Simulation summary

* the gas-phase dissociative electron attachment e⁻ + TiCl3(NH2) → TiCl3⁻ + NH2: r2SCAN-D4//ωB97X-D3(BJ) (remark: not checked against measurements) thermochemical threshold at 0 K 1.66 eV
* lone molybdenum adatom at a close-packed step on Mo(110) whose edge has zinc in every second site: transition-state theory on RPBE with r2SCAN+rVV10's prefactor (remark: the same calculation in r2SCAN+rVV10 missed its lab check on barriers; the adatom is metastable, as it's lower once it enters or rearranges the surface; the added element's arrangement is assumed) hopping rate per path for step descent at 25 °C 5.4e-22 s⁻¹, hopping rate per path for step descent at 100 °C 3.8e-15 s⁻¹, hopping rate per path for step descent at 250 °C 2.5e-07 s⁻¹, hopping rate per path for step descent at 400 °C 0.0053 s⁻¹
* CH3N(C)CH2CH(CH2)O* → CH3N(C)CH2CHCH2* + O* on Ni(111): RPBE//rev-vdW-DF2 forward barrier Ea,fwd, referenced to the adsorbed reactant 0.46 eV
* gas-phase reaction Hf(SiMe3)(OMe)3 → Hf(OMe)3 + SiMe3: ωB97M(2)//PBE0-D3(BJ) (remark: not checked against measurements) BDE_298 266.5 kJ mol⁻¹
* amorphous SiO2 surface with 4.1 OH groups per nm², band of the antisymmetric C-H stretch of CH2 bonded to C and N (mixed with the symmetric C-H stretch of CH3 bonded to C; 2 modes per cell) at the reacting site after the step O-H* + O-Hf(NEtMe)3* → (O)2Hf(NEtMe)2* + HNEtMe (earlier: Hf(NEtMe)4 binds at O-H and loses NEtMe as HNEtMe), cell area 1.5 nm²: r2SCAN+rVV10 (remark: one small patch, and a learned potential made the glass; the product may have lower forms) avg. bond length (stretching bonds) 1.098 Å, Cartesian interatomic force constant along the bond 28.4 eV/Å², weight of the assigned motion in the band 46 %
* anatase TiO2 supercell of 8 formula units with 2 Sc substituting for Ti and 2 F for O, lowest-energy configuration found, relaxed to zero stress, space group C2/m, parent anatase axes with a ≤ b: DFT-LDA (remark: the same calculation in PBEsol on the r2SCAN+rVV10 structure missed its lab check) electronic dielectric constant along a 5.34, b-axis optical permittivity 5.86, high-frequency dielectric constant along c 4.92
* clean Si(001)-2×1, strained by −1.5% in its plane, reaction SiH3CH3(g) → SiH2CH3* + H* (dissociative adsorption) at the two atoms of one dimer (bare Si and bare Si), 2.29 nm² cell: transition-state theory on HSE06-D3(BJ)//r2SCAN+rVV10 (remark: r2SCAN+rVV10 missed its lab check on barriers) log10 k_ads→TS (k in s⁻¹) at 800 °C 10.6, log10 k_ads→TS (k in s⁻¹) at 1000 °C 10.8
* Ni in place of one Si atom in the top plane of the Si-terminated NbSi2(10-12) surface, Ni relaxes off the site: rev-vdW-DF2 (remark: this method missed its lab check on pure metals) substitution energy relative to bulk Si and ferromagnetic bulk Ni 1.22 eV, segregation energy relative to the equivalent site 4.1 Å below the surface (negative if this site is favored) -0.06 eV
* amorphous-phase InGaZnO4, O atom (bonded to 1 In, 1 Ga and 1 Zn; 3.84 Å from the defect) at interstitial H (charge +1; as a hydroxyl; nearest metals Zn at 2.3 Å, Zn at 2.3 Å, Zn at 2.6 Å, Zn at 2.6 Å and In at 2.8 Å): HSE06 on r2SCAN geometries (remark: such values missed their lab check; a learned potential made the glass; the sign means little, as η is near 1) ¹⁷O quadrupolar coupling constant C_Q 4.65 MHz
* rutile-phase TiO2 doped substitutionally with 1 Sc in place of Ti and interstitially with 1 H per 16 formula units, lowest in energy of the arrangements tried, cell shape and volume relaxed, space group P1: r2SCAN+rVV10 (remark: not checked against measurements; the rutile cell can't hold a distortion that may lower it) theoretical Eg 2.3 eV
* an isolated pair of neutral Ni and Br atoms, lowest electronic state found, head-on collision, by centre-of-mass energy: scalar-relativistic LDA (remark: not checked against measurements) distance of closest approach at 1000 eV 0.574 Å, distance of closest approach at 3000 eV 0.3994 Å
* gaseous PtF5, name: platinum pentafluoride: binary-encounter-Bethe (BEB) theory on Hartree-Fock orbitals with an ωB97M-V threshold (remark: not checked against measurements; its ionization threshold is unsure; Hartree-Fock's electronic state may differ from DFT's) rate coefficient for ionization by electron impact (Maxwell–Boltzmann distribution, k_BT_e = 2 eV) 1.2e-17 m³/s, rate coefficient for ionization by electron impact (Maxwell–Boltzmann distribution, k_BT_e = 3 eV) 2.2e-16 m³/s, rate coefficient for ionization by electron impact (Maxwell–Boltzmann distribution, k_BT_e = 5 eV) 3e-15 m³/s, rate coefficient for ionization by electron impact (Maxwell–Boltzmann distribution, k_BT_e = 10 eV) 2.9e-14 m³/s
* a-InGaZnO (In:Ga:Zn = 1:3:6), Ga atom (neighbours O at 1.81, 1.82 and 1.82 Å; nearest metal Ga at 2.78 Å; 1.75 Å from the defect) at an O vacancy (charge +1; the missing O was bonded to 2 Ga and 1 Zn; nearest metals Ga at 1.7 Å, Ga at 1.8 Å, Zn at 2.6 Å, Zn at 3.2 Å and Ga at 3.3 Å): HSE06 on r2SCAN geometries (remark: a learned potential made the glass; this form is never the stable one in HSE06) atomic s spin population ρs in the PAW sphere 0.041 electrons, l = 1 projected spin population in the atom's PAW augmentation sphere 0.087 electrons, d-projected spin population within the atomic PAW sphere 0.014 electrons
* amorphous InZnO_x (In/Zn = 1/1), O atom (neighbours Zn at 1.99 Å (which has 4 O), In at 2.22 Å (5 O), In at 2.24 Å (6 O), In at 2.24 Å (6 O); 2.52 Å from the defect) with the most spin in its sphere at interstitial H (charge 0; as H on metal; nearest metals Zn at 1.7 Å, Zn at 1.8 Å, In at 2.4 Å, Zn at 3.2 Å and In at 3.3 Å): r²SCAN (remark: a learned potential made the glass; the structure isn't a minimum in HSE06; this form is never the stable one in HSE06) atomic s spin population ρs in the PAW sphere 0.004 electrons, l = 1 projected spin population in the atom's PAW augmentation sphere 0.140 electrons
* the reaction N(CH3)2* + CH3OH* → HN(CH3)2* + CH3O* on W(110): harmonic transition-state theory on optB88-vdW//rev-vdW-DF2 (remark: the same calculation in rev-vdW-DF2 missed its lab check on barriers) log10 of the forward rate constant in s⁻¹ at 200 °C, per site at unit coverages 8.2, log10 of the forward rate constant in s⁻¹ at 300 °C, per site at unit coverages 9.0, log10 of the forward rate constant in s⁻¹ at 400 °C, per site at unit coverages 9.5, log₁₀(k_−1/s⁻¹), reverse step, per site with θ = 1 for each reacting adsorbate, T = 300 °C 3.2
* CH2C* → CHC* + H* on Rh(111): harmonic transition-state theory on RPBE//rev-vdW-DF2 log10(k1/s⁻¹), forward step, T = 200 °C 0.8, log10(k1/s⁻¹), forward step, T = 300 °C 3.0, log10(k1/s⁻¹), forward step, T = 400 °C 4.6, log₁₀(k_−1/s⁻¹), reverse step, per site with θ = 1 for each reacting adsorbate, T = 300 °C 5.9